formula  system  functional  remark  result
amorphous InGaZnO4 (cooled at 270 K/ps)  O atom (bonded to 2 In and 2 Zn; 3.23 Å from the defect) at an O vacancy holding two H (charge +2; as one H on metal and a hydroxyl; the missing O was bonded to 2 Ga and 1 Zn; nearest metals Ga at 1.8 Å, Zn at 1.9 Å, Ga at 2.4 Å, In at 2.8 Å and Zn at 3.6 Å)  r²SCAN  such values missed their lab check; a learned potential made the glass; includes a lasting rearrangement of the glass  quadrupole coupling C_Q of ¹⁷O -2.40 MHz; field-gradient asymmetry η 0.17
amorphous In-Zn oxide (In:Zn = 5:1)  O atom (bonded to 1 In and 3 Zn; 3.57 Å from the defect) at an O vacancy holding one H (charge +1; as H on metal; the missing O was bonded to 1 In and 2 Zn; nearest metals In at 1.8 Å, Zn at 2.1 Å, Zn at 2.7 Å, In at 3.6 Å and In at 3.6 Å)  LAK on r2SCAN geometries  such values missed their lab check; a learned potential made the glass  quadrupole coupling C_Q of ¹⁷O -2.77 MHz